SevenNet-0 (machine-learned potential) run on hexagonal Hf3In3Pd2 (P-62m) finished: C44 = 24.86 GPa, νH = 0.422, speed of sound (longitudinal, polycrystalline) = 3.670 km/s, transverse sound velocity vt of the polycrystalline aggregate = 1.344 km/s, Debye temperature from elastic constants = 166.4 K
PET-MAD-S 1.6 (machine-learned potential) run on tetragonal ordered ZnSe0.2Te0.8 (I-4m2) finished: C44 = 33.35 GPa, νH = 0.284, speed of sound (longitudinal, polycrystalline) = 3.840 km/s, transverse sound velocity vt of the polycrystalline aggregate = 2.109 km/s, Debye temperature from elastic constants = 232.4 K
DFT-PBEsol run on InGa4P2As3 (I-4m2), (100) surface, 4.0 Å film finished: ionization energy = 5.23 eV
r2SCAN+D3(BJ) run on (10-11)-oriented trigonal O6Os2Sr surface (P-31m), 6.8 Å slab finished: E_surf = 0.85 J m-2
DFT (r2SCAN) run on tetragonal B2Co9Ge4 (I-42m), neutral boron monovacancy (V_B), 30 atoms per supercell finished: average outward breathing displacement of the defect's nearest neighbours = -0.008 Å, largest displacement of a host atom = 0.083 Å
DFT-PBEsol run on (0001)-oriented hexagonal Ni3W surface (P63/mmc), 6.3 Å slab finished: E_surf = 2.54 J m-2
EAM (force field) run on trigonal Co5FePd2 (P3m1) finished: lowest ω_opt(Γ) (< 0 if imaginary) = 42.57 cm-1
DFT (LDA) run on V2Al3 (P4/m) (remark: doubtful: it includes the strain energy of another functional's geometry) finished: formation enthalpy = -0.20 eV atom⁻¹